DFT results

Crystal; Symmetry; Functional; Result
Nb2LaO6Cl; Pnma; r²SCAN; "Cl quadrupolar coupling magnitude 9.82 MHz; max. NQR freq. (Cl) 5.21 MHz"
wilhelmkleinite (ZnFe2As2O10H2); -; r2SCAN+U; "As quadrupolar coupling magnitude 15.5 MHz; max. NQR freq. (As) 7.79 MHz"